Relaxed structures from a DFT study of O on C's site at the C core of the Lomer edge dislocation in SiC (F-43m)

They can include metastable forms and reference structures, such as a clean host or a free molecule. Learned potentials proposed many of the starting structures, and made any amorphous part.

The defect in the dipole's cell (C279OSi280), relaxed in r2SCAN:
560
Lattice="15.3561 -15.482 -1.5404 15.3562 15.482 1.5401 0 0 12.3218" pbc="T T T"
Si 15.305 -13.82 0
C 13.896 -12.65 0
C 16.959 -12.725 0.001
Si 15.748 -9.396 0
Si 18.827 -9.442 0.001
Si 12.736 -9.321 0.001
Si 9.727 -9.197 0.001
C 20.431 -8.354 0.001
C 14.273 -8.267 0.001
C 17.312 -8.305 0.001
C 8.186 -8.195 0.001
C 11.266 -8.212 0.001
Si 6.648 -5.157 0.001
Si 9.728 -5.156 0.001
Si 12.736 -5.069 0.001
Si 15.734 -4.986 0.001
Si 18.821 -4.947 0.001
Si 21.965 -4.882 0.002
Si 25.12 -4.883 0.002
C 8.188 -4.176 0.001
C 5.178 -4.056 0.001
C 11.198 -4.056 0.001
C 14.166 -3.907 0.001
C 17.219 -3.861 0.001
C 20.343 -3.791 0.002
C 26.747 -3.788 0.002
C 23.545 -3.693 0.002
Si 7.04 -1.036 0.001
Si 9.341 -1.036 0.002
Si 4.178 -0.675 0.001
Si 12.204 -0.674 0.001
Si 1.124 -0.581 0.002
Si 15.256 -0.579 0.002
Si 18.355 -0.511 0
Si 28.733 -0.514 0.001
Si 21.537 -0.363 0.005
Si 25.545 -0.366 0.004
C 15.061 -14.905 1.541
Si 14.074 -11.563 1.544
Si 17.122 -11.631 1.541
C 18.757 -10.562 1.541
C 15.66 -10.49 1.54
C 12.671 -10.377 1.541
Si 8.187 -7.174 1.543
Si 11.272 -7.184 1.54
Si 14.289 -7.195 1.541
Si 17.326 -7.193 1.541
Si 20.434 -7.206 1.541
Si 23.542 -7.21 1.542
C 6.64 -6.175 1.541
C 9.734 -6.176 1.541
C 12.776 -6.12 1.541
C 15.788 -6.083 1.541
C 18.868 -6.076 1.541
C 21.988 -6.037 1.542
Si 8.189 -3.171 1.542
Si 5.251 -3.013 1.542
Si 11.128 -3.012 1.542
Si 14.046 -2.821 1.541
Si 17.1 -2.76 1.541
Si 20.254 -2.671 1.542
Si 26.832 -2.667 1.542
Si 23.538 -2.544 1.542
C 6.772 -2.046 1.542
C 9.605 -2.047 1.542
C 3.929 -1.757 1.542
C 12.45 -1.757 1.542
C 15.47 -1.67 1.541
C 18.565 -1.61 1.541
C 28.526 -1.608 1.542
C 21.775 -1.477 1.542
C 25.312 -1.474 1.542
Si 6.235 1.438 1.541
Si 10.149 1.435 1.541
Si 3.043 1.599 1.541
Si 13.338 1.596 1.542
Si 16.428 1.657 1.541
Si 19.449 1.748 1.541
Si 27.636 1.754 1.541
Si 22.187 1.996 1.542
Si 24.877 2.016 1.542
C 8.185 2.41 1.541
C 4.776 2.655 1.541
C 11.601 2.657 1.542
C 14.773 2.759 1.541
C 17.832 2.833 1.541
C 20.737 3.057 1.542
C 26.343 3.056 1.542
O 23.542 3.267 1.543
Si 6.622 5.946 1.541
Si 9.754 5.944 1.542
Si 12.904 6.038 1.542
Si 15.982 6.083 1.542
Si 18.993 6.159 1.542
Si 22 6.284 1.542
C 8.188 7.11 1.541
C 11.3 7.129 1.542
C 14.418 7.179 1.542
C 17.457 7.216 1.542
C 20.463 7.271 1.542
Si 18.997 10.412 1.542
Si 12.91 10.533 1.542
Si 15.999 10.493 1.542
C 14.516 11.624 1.542
C 17.567 11.576 1.542
Si 15.314 -13.82 3.082
C 13.914 -12.652 3.082
C 16.967 -12.725 3.081
Si 15.748 -9.396 3.081
Si 18.828 -9.442 3.081
Si 12.74 -9.321 3.083
Si 9.722 -9.21 3.087
C 20.432 -8.354 3.081
C 14.274 -8.266 3.08
C 17.313 -8.305 3.081
C 8.187 -8.198 3.077
C 11.264 -8.218 3.075
Si 6.65 -5.159 3.082
Si 9.727 -5.158 3.082
Si 12.736 -5.07 3.081
Si 15.734 -4.987 3.081
Si 18.821 -4.947 3.081
Si 21.965 -4.882 3.081
Si 25.12 -4.883 3.082
C 8.188 -4.176 3.082
C 5.179 -4.058 3.082
C 11.198 -4.058 3.082
C 14.166 -3.907 3.081
C 17.218 -3.861 3.081
C 20.343 -3.791 3.081
C 26.746 -3.788 3.082
C 23.545 -3.693 3.082
Si 7.04 -1.036 3.082
Si 9.341 -1.036 3.082
Si 4.177 -0.675 3.082
Si 12.204 -0.674 3.082
Si 1.124 -0.581 3.081
Si 15.255 -0.579 3.08
Si 18.355 -0.511 3.082
Si 28.732 -0.514 3.082
Si 21.537 -0.363 3.079
Si 25.545 -0.366 3.081
C 5.896 0.378 3.082
C 10.484 0.377 3.082
C 2.796 0.516 3.082
C 13.585 0.515 3.082
C 16.676 0.576 3.081
C 19.775 0.675 3.082
C 27.318 0.677 3.081
C 22.733 1.094 3.078
C 24.357 1.094 3.075
Si 8.187 3.577 3.082
Si 4.907 3.762 3.081
Si 11.47 3.762 3.082
Si 14.609 3.852 3.081
Si 17.654 3.919 3.085
Si 20.597 4.094 3.087
Si 26.486 4.095 3.088
C 6.595 4.783 3.082
C 9.779 4.782 3.082
C 12.973 4.922 3.082
C 16.07 4.994 3.081
C 19.057 5.106 3.082
C 22.02 5.245 3.06
C 25.063 5.245 3.06
Si 11.295 8.277 3.082
Si 14.405 8.29 3.082
Si 17.443 8.286 3.082
Si 20.459 8.298 3.08
C 9.742 9.446 3.082
C 12.863 9.409 3.082
C 15.944 9.401 3.081
C 18.955 9.363 3.081
Si 14.635 12.725 3.082
Si 17.691 12.662 3.082
C 16.265 13.813 3.081
Si 23.541 4.332 3.184
C 15.066 -14.905 4.622
Si 14.077 -11.562 4.622
Si 17.125 -11.631 4.622
C 18.759 -10.561 4.621
C 15.664 -10.489 4.622
C 12.677 -10.375 4.622
Si 8.188 -7.182 4.622
Si 11.271 -7.189 4.621
Si 14.289 -7.195 4.621
Si 17.327 -7.193 4.621
Si 20.434 -7.205 4.622
Si 23.543 -7.209 4.622
C 6.641 -6.179 4.621
C 9.734 -6.179 4.621
C 12.775 -6.122 4.62
C 15.788 -6.083 4.621
C 18.868 -6.075 4.621
C 21.988 -6.036 4.622
Si 8.189 -3.172 4.622
Si 5.252 -3.015 4.622
Si 11.128 -3.014 4.622
Si 14.045 -2.821 4.622
Si 17.1 -2.761 4.621
Si 20.253 -2.67 4.62
Si 26.832 -2.666 4.62
Si 23.539 -2.54 4.622
C 6.772 -2.047 4.622
C 9.605 -2.047 4.622
C 3.93 -1.758 4.622
C 12.449 -1.758 4.622
C 15.469 -1.67 4.621
C 18.564 -1.612 4.62
C 28.526 -1.609 4.621
C 21.775 -1.475 4.619
C 25.312 -1.472 4.62
Si 6.237 1.438 4.622
Si 10.147 1.435 4.622
Si 3.048 1.599 4.622
Si 13.332 1.597 4.622
Si 16.42 1.657 4.623
Si 19.428 1.749 4.627
Si 27.655 1.756 4.626
Si 22.24 2.075 4.636
Si 24.841 2.078 4.636
C 8.185 2.409 4.622
C 4.779 2.655 4.622
C 11.598 2.657 4.622
C 14.766 2.759 4.622
C 17.816 2.832 4.622
C 20.697 3.045 4.624
C 26.386 3.047 4.624
C 23.541 3.305 4.628
Si 6.622 5.945 4.622
Si 9.753 5.944 4.622
Si 12.903 6.038 4.622
Si 15.983 6.083 4.622
Si 18.988 6.159 4.623
Si 22.006 6.272 4.627
C 8.188 7.11 4.622
C 11.299 7.129 4.622
C 14.418 7.179 4.622
C 17.456 7.218 4.621
C 20.465 7.265 4.615
Si 18.997 10.411 4.622
Si 12.91 10.533 4.622
Si 15.999 10.493 4.622
C 14.516 11.624 4.622
C 17.567 11.576 4.622
Si 15.316 -13.82 6.162
C 13.916 -12.652 6.161
C 16.968 -12.725 6.161
Si 15.75 -9.395 6.161
Si 18.829 -9.441 6.162
Si 12.74 -9.319 6.162
Si 9.73 -9.207 6.162
C 20.432 -8.354 6.162
C 14.276 -8.265 6.162
C 17.314 -8.304 6.161
C 8.187 -8.2 6.162
C 11.269 -8.211 6.162
Si 6.649 -5.162 6.162
Si 9.728 -5.161 6.162
Si 12.734 -5.072 6.162
Si 15.733 -4.987 6.162
Si 18.821 -4.946 6.161
Si 21.965 -4.881 6.162
Si 25.119 -4.882 6.162
C 8.188 -4.179 6.162
C 5.179 -4.059 6.162
C 11.197 -4.059 6.162
C 14.165 -3.909 6.162
C 17.218 -3.861 6.161
C 20.343 -3.79 6.161
C 26.746 -3.787 6.161
C 23.545 -3.693 6.162
Si 7.04 -1.037 6.162
Si 9.34 -1.036 6.162
Si 4.179 -0.675 6.162
Si 12.203 -0.675 6.162
Si 1.127 -0.582 6.162
Si 15.253 -0.58 6.162
Si 18.353 -0.513 6.161
Si 28.735 -0.515 6.162
Si 21.542 -0.367 6.165
Si 25.541 -0.368 6.165
C 5.898 0.378 6.162
C 10.482 0.377 6.162
C 2.799 0.516 6.162
C 13.582 0.515 6.162
C 16.671 0.575 6.162
C 19.769 0.67 6.163
C 27.325 0.673 6.163
C 22.728 1.063 6.159
C 24.36 1.064 6.16
Si 8.188 3.577 6.162
Si 4.908 3.762 6.162
Si 11.469 3.762 6.162
Si 14.607 3.852 6.163
Si 17.652 3.919 6.162
Si 20.6 4.099 6.168
Si 26.483 4.101 6.168
Si 23.541 4.288 6.173
C 6.596 4.783 6.162
C 9.778 4.783 6.162
C 12.971 4.923 6.162
C 16.066 4.995 6.163
C 19.052 5.108 6.162
C 22.013 5.263 6.161
C 25.071 5.263 6.161
Si 11.295 8.278 6.162
Si 14.405 8.29 6.162
Si 17.443 8.286 6.162
Si 20.46 8.293 6.162
C 9.742 9.447 6.163
C 12.863 9.409 6.162
C 15.943 9.401 6.162
C 18.956 9.361 6.16
Si 14.635 12.724 6.162
Si 17.691 12.661 6.162
C 16.266 13.813 6.162
C 15.066 -14.905 7.702
Si 14.077 -11.562 7.701
Si 17.125 -11.631 7.701
C 18.759 -10.561 7.702
C 15.664 -10.489 7.701
C 12.677 -10.375 7.702
Si 8.187 -7.182 7.703
Si 11.271 -7.189 7.703
Si 14.289 -7.195 7.703
Si 17.327 -7.192 7.702
Si 20.435 -7.205 7.702
Si 23.543 -7.209 7.703
C 6.641 -6.179 7.704
C 9.734 -6.179 7.704
C 12.775 -6.122 7.704
C 15.788 -6.083 7.702
C 18.868 -6.074 7.702
C 21.988 -6.035 7.703
Si 8.189 -3.172 7.702
Si 5.252 -3.015 7.702
Si 11.128 -3.014 7.702
Si 14.045 -2.822 7.702
Si 17.098 -2.761 7.702
Si 20.254 -2.671 7.702
Si 26.832 -2.667 7.703
Si 23.539 -2.541 7.703
C 6.773 -2.048 7.702
C 9.605 -2.048 7.702
C 3.93 -1.758 7.702
C 12.448 -1.758 7.702
C 15.468 -1.671 7.702
C 18.561 -1.612 7.702
C 28.528 -1.61 7.703
C 21.772 -1.482 7.703
C 25.315 -1.48 7.703
Si 6.237 1.438 7.702
Si 10.146 1.436 7.702
Si 3.049 1.599 7.702
Si 13.332 1.596 7.702
Si 16.417 1.658 7.702
Si 19.435 1.75 7.702
Si 27.651 1.757 7.702
Si 22.245 2.075 7.703
Si 24.837 2.079 7.703
C 8.185 2.409 7.702
C 4.779 2.655 7.702
C 11.598 2.657 7.702
C 14.764 2.759 7.702
C 17.815 2.831 7.702
C 20.699 3.046 7.703
C 26.386 3.047 7.702
C 23.541 3.311 7.703
Si 6.622 5.946 7.702
Si 9.753 5.944 7.702
Si 12.903 6.039 7.703
Si 15.98 6.084 7.702
Si 18.99 6.161 7.702
Si 21.998 6.274 7.703
C 8.188 7.111 7.703
C 11.299 7.13 7.703
C 14.416 7.18 7.703
C 17.454 7.218 7.702
C 20.46 7.272 7.702
Si 18.999 10.408 7.702
Si 12.91 10.534 7.702
Si 15.999 10.493 7.702
C 14.516 11.624 7.702
C 17.569 11.574 7.702
Si 15.314 -13.82 9.241
C 13.914 -12.652 9.241
C 16.967 -12.725 9.242
Si 15.748 -9.396 9.242
Si 18.828 -9.441 9.242
Si 12.74 -9.321 9.241
Si 9.722 -9.21 9.238
C 20.432 -8.354 9.242
C 14.274 -8.266 9.243
C 17.313 -8.305 9.242
C 8.187 -8.198 9.248
C 11.264 -8.218 9.249
Si 6.65 -5.159 9.242
Si 9.727 -5.158 9.242
Si 12.736 -5.07 9.243
Si 15.733 -4.987 9.242
Si 18.821 -4.946 9.243
Si 21.965 -4.88 9.243
Si 25.12 -4.882 9.244
C 8.188 -4.176 9.243
C 5.179 -4.058 9.243
C 11.197 -4.058 9.243
C 14.166 -3.907 9.243
C 17.218 -3.861 9.243
C 20.343 -3.79 9.243
C 26.746 -3.787 9.244
C 23.545 -3.693 9.244
Si 7.04 -1.037 9.242
Si 9.34 -1.037 9.242
Si 4.179 -0.675 9.242
Si 12.203 -0.674 9.242
Si 1.127 -0.582 9.242
Si 15.253 -0.58 9.242
Si 18.353 -0.513 9.244
Si 28.735 -0.515 9.243
Si 21.542 -0.367 9.24
Si 25.541 -0.368 9.241
C 5.898 0.378 9.242
C 10.482 0.377 9.242
C 2.799 0.516 9.242
C 13.582 0.515 9.242
C 16.671 0.575 9.242
C 19.769 0.67 9.241
C 27.325 0.673 9.242
C 22.728 1.063 9.247
C 24.361 1.064 9.246
Si 8.188 3.577 9.243
Si 4.908 3.762 9.242
Si 11.469 3.762 9.243
Si 14.607 3.852 9.242
Si 17.652 3.919 9.243
Si 20.6 4.099 9.237
Si 26.484 4.101 9.237
Si 23.541 4.288 9.232
C 6.596 4.783 9.243
C 9.778 4.783 9.243
C 12.971 4.923 9.243
C 16.066 4.995 9.242
C 19.052 5.108 9.242
C 22.013 5.263 9.244
C 25.072 5.263 9.244
Si 11.295 8.278 9.243
Si 14.404 8.291 9.242
Si 17.443 8.286 9.243
Si 20.46 8.293 9.243
C 9.742 9.447 9.243
C 12.862 9.41 9.243
C 15.943 9.401 9.243
C 18.956 9.361 9.245
Si 14.636 12.724 9.243
Si 17.692 12.661 9.242
C 16.267 13.812 9.242
C 15.061 -14.904 10.782
Si 14.074 -11.563 10.779
Si 17.122 -11.631 10.782
C 18.757 -10.562 10.782
C 15.66 -10.49 10.782
C 12.671 -10.377 10.783
Si 8.188 -7.174 10.782
Si 11.272 -7.184 10.784
Si 14.289 -7.195 10.782
Si 17.326 -7.193 10.782
Si 20.434 -7.205 10.783
Si 23.543 -7.209 10.783
C 6.64 -6.175 10.784
C 9.735 -6.175 10.784
C 12.776 -6.12 10.783
C 15.788 -6.083 10.783
C 18.868 -6.075 10.783
C 21.988 -6.036 10.783
Si 8.189 -3.171 10.783
Si 5.252 -3.013 10.783
Si 11.128 -3.013 10.783
Si 14.046 -2.82 10.783
Si 17.1 -2.76 10.783
Si 20.253 -2.67 10.785
Si 26.832 -2.666 10.785
Si 23.539 -2.54 10.784
C 6.772 -2.047 10.783
C 9.605 -2.047 10.783
C 3.929 -1.757 10.783
C 12.449 -1.758 10.783
C 15.469 -1.669 10.783
C 18.564 -1.612 10.784
C 28.526 -1.609 10.784
C 21.775 -1.475 10.786
C 25.313 -1.472 10.786
Si 6.237 1.438 10.782
Si 10.147 1.435 10.783
Si 3.048 1.599 10.782
Si 13.332 1.597 10.783
Si 16.42 1.657 10.782
Si 19.428 1.749 10.778
Si 27.655 1.756 10.778
Si 22.24 2.075 10.77
Si 24.841 2.078 10.77
C 8.185 2.409 10.783
C 4.779 2.655 10.782
C 11.598 2.656 10.783
C 14.766 2.759 10.783
C 17.816 2.832 10.782
C 20.697 3.045 10.781
C 26.386 3.047 10.781
C 23.541 3.305 10.777
Si 6.622 5.946 10.783
Si 9.753 5.944 10.783
Si 12.903 6.038 10.783
Si 15.983 6.084 10.782
Si 18.988 6.159 10.782
Si 22.007 6.271 10.778
C 8.188 7.11 10.783
C 11.299 7.13 10.783
C 14.418 7.179 10.783
C 17.456 7.218 10.784
C 20.465 7.265 10.79
Si 18.997 10.411 10.783
Si 12.909 10.534 10.784
Si 16 10.493 10.783
C 14.516 11.624 10.784
C 17.568 11.576 10.783
Si 23.541 4.332 12.221
C 5.896 0.378 12.323
C 10.484 0.377 12.323
C 2.796 0.516 12.323
C 13.585 0.515 12.323
C 16.676 0.576 12.323
C 19.775 0.674 12.322
C 27.318 0.677 12.323
C 22.733 1.094 12.328
C 24.357 1.095 12.331
Si 8.188 3.577 12.323
Si 4.907 3.762 12.323
Si 11.47 3.762 12.323
Si 14.609 3.852 12.324
Si 17.654 3.919 12.32
Si 20.597 4.094 12.318
Si 26.486 4.095 12.317
C 6.595 4.783 12.323
C 9.779 4.782 12.323
C 12.973 4.922 12.323
C 16.07 4.994 12.323
C 19.057 5.106 12.323
C 22.02 5.245 12.345
C 25.064 5.245 12.345
Si 11.295 8.278 12.323
Si 14.405 8.29 12.324
Si 17.443 8.287 12.323
Si 20.459 8.298 12.325
C 9.742 9.447 12.324
C 12.863 9.409 12.324
C 15.944 9.401 12.324
C 18.955 9.363 12.323
Si 14.635 12.725 12.324
Si 17.691 12.662 12.323
C 16.266 13.814 12.323
